{"compound": "kesterite-type Ag2ZnGeS4", "system": "germanium vacancy defect (VGe)", "method": "r2SCAN with HSE06 band edges", "remark": "further charges may be stable", "E_ZPL (electron capture, initial charge +1) [eV]": 1.33, "E_rel (e⁻ capture at q = +1) [eV]": 0.74, "mean phonon energy ħω for electron capture at q = +1 [meV]": 21, "configuration-coordinate crossing-point barrier for electron capture by the +1 charge state [eV]": 0.12, "emission maximum assuming radiative electron capture by a center of charge +1 [eV]": 0.59, "PL band width W(300 K) for electron capture by the +1 state [eV]": 0.47}